Simulation summary

## O3-LiMoO2, pressurized to 6 GPa
revTPSS results
N(E) within ~0.2 eV of EF: 0.240 states/eV per atom
Fermi-surface average of vF: 6.590 10⁵ m/s

## tetragonal Co2 P2 Y1 (space group I4/mmm)
GGA-PBEsol results
N(E) within ~0.2 eV of EF: 0.477 states/eV per atom
spin polarization around the Fermi energy: 1.00 %
Voigt–Reuss–Hill shear modulus: 112.6 GPa
modulus of elasticity (Hill average): 275.4 GPa
C11: 319.8 GPa
C12: 76.64 GPa

## cubic Ca1 Ir2 La1 (space group Fm-3m)
WC results
N(E) within ~0.2 eV of EF: 0.544 states/eV per atom
Fermi-surface average of vF: 6.308 10⁵ m/s

## tetragonal Fe2 In1 Y3 (space group P4/mmm)
GGA-PBEsol results
N(E) within ~0.2 eV of EF: 1.349 states/eV per atom
spin polarization around the Fermi energy: -60.32 %
highest spin magnetic moment among all atomic sites: 1.934 μ_B

## orthorhombic C2 Nb2 Ti1 (space group Immm)
HSE results
N(E) within ~0.2 eV of EF: 0.307 states/eV per atom

## rhombohedral Ba1 Ni3 (space group R-3m)
GGA-PBEsol results
N(E) within ~0.2 eV of EF: 0.925 states/eV per atom
Fermi-surface average of vF: 2.738 10⁵ m/s

## cubic Ag1 Ca2 Ga1 (space group Fm-3m)
rev-vdW-DF2 results
N(E) within ~0.2 eV of EF: 0.666 states/eV per atom
Fermi-surface average of vF: 6.080 10⁵ m/s

## tetragonal Al1 Cu1 Ru1 (space group I4mm)
r2SCAN+rVV10 results
N(E) within ~0.2 eV of EF: 0.953 states/eV per atom
Fermi-surface average of vF: 3.002 10⁵ m/s
unscreened plasma energy averaged over polarisation directions: 4.823 eV
ab-plane unscreened plasma frequency: 5.110 eV
unscreened plasma frequency along c: 4.192 eV
direction-averaged ρλ: 7.713 10⁻¹⁶ Ω m²